First-principles data

CuLiPt₂ (space group R3̄m, #166)
functional: phonons alone in PBEsol, at 300 K, with spin-orbit coupling
electron-phonon resistivity at 300 K (SOC included): 5.65 μΩ-cm
electron MFP at 300 K, SOC included: 18.7 nm

TaTc (space group Pm3̄m, #221)
functional: phonons alone in PBEsol, at 300 K, with spin-orbit coupling
electron-phonon resistivity at 300 K (SOC included): 3.92 μΩ-cm
electron MFP at 300 K, SOC included: 44.0 nm

B2 IrSc (space group Pm3̄m, #221)
functional: phonons alone in PBEsol, at 300 K, with spin-orbit coupling
electron-phonon resistivity at 300 K (SOC included): 4.74 μΩ-cm
electron MFP at 300 K, SOC included: 82.2 nm

KWO3 (space group Pm-3m)
functional: phonons alone in PBEsol, at 300 K, with spin-orbit coupling
electron-phonon resistivity at 300 K (SOC included): 6.49 μΩ-cm
electron MFP at 300 K, SOC included: 23.8 nm

Hf₂IrTc (space group Fm3̄m, #225)
functional: phonons alone in PBEsol, at 300 K, with spin-orbit coupling
electron-phonon resistivity at 300 K (SOC included): 8.49 μΩ-cm
electron MFP at 300 K, SOC included: 46.5 nm

AlIrLiMg (space group F4̄3m, #216)
functional: phonons alone in PBEsol, at 300 K, with spin-orbit coupling
electron-phonon resistivity at 300 K (SOC included): 6.79 μΩ-cm
electron MFP at 300 K, SOC included: 15.5 nm

CsPd₅Te₂Tl (space group P4/mmm, #123)
functional: phonons alone in PBEsol, at 300 K, with spin-orbit coupling
electron-phonon resistivity at 300 K (SOC included): 44.26 μΩ-cm
electron MFP at 300 K, SOC included: 6.1 nm

PtIn2 (space group Fm-3m)
functional: phonons alone in PBEsol, at 300 K, with spin-orbit coupling
electron-phonon resistivity at 300 K (SOC included): 6.36 μΩ-cm
electron MFP at 300 K, SOC included: 15.8 nm

Pt4ZnAlSi (space group P4/mmm)
functional: phonons alone in PBEsol, at 300 K, with spin-orbit coupling
electron-phonon resistivity at 300 K (SOC included): 5.17 μΩ-cm
electron MFP at 300 K, SOC included: 28.7 nm

LiIr (space group P63/mmc)
functional: phonons alone in PBEsol, at 300 K, with spin-orbit coupling
electron-phonon resistivity at 300 K (SOC included): 15.53 μΩ-cm
electron MFP at 300 K, SOC included: 7.4 nm

InPt₂Sb (space group P6̄m2, #187)
functional: phonons alone in PBEsol, at 300 K, with spin-orbit coupling
electron-phonon resistivity at 300 K (SOC included): 11.14 μΩ-cm
electron MFP at 300 K, SOC included: 10.5 nm